Compound  Space group  System  Method  Remark  Result
CCHCHC on Al-terminated Ni$_2$Al$_3$(10-11)  -  -  RPBE//rev-vdW-DF2  the same calculation in rev-vdW-DF2 missed its lab check  formation energy (reference species: CH$_4$(g), H$_2$(g)) 5.69 eV
beta-Ga2O3  C2/m  Ca on Ga's site next to a vacancy of O, in its lowest form at each charge  DFT-r2SCAN  not checked against measurements  trace of the relaxation volume tensor for q = -1, E$_F$ at the VBM 6.4 Å^3; relaxation volume in charge state -1 with the Fermi level at the conduction band minimum -0.8 Å^3; dE_f/dε_∥ ((001) biaxial strain, tension positive, charge state -1, E$_F$ = E$_{VBM}$) -66 meV/%; linear coefficient of E$_f$(ε) for uniaxial stress in the [100] direction, ε > 0 in tension, charge state -1, ε$_F$ at the VBM -48 meV/%